Calculated properties

Ge2SSe, sheet, +0.5% uniaxial strain in its plane, at right angles to a shortest lattice vector; DFT-LDA; electron affinity 3.55 eV